Within r2SCAN+rVV10 with HSE06 band edges, a bcc sodium(110) contact on orthorhombic gadolinium aluminate (100) (remark: this method failed a lab check: a barrier's change between two metals on one substrate; 4f levels left out) is found to have an n-type Schottky barrier of 1.82 eV and a p-type Schottky barrier of 5.02 eV.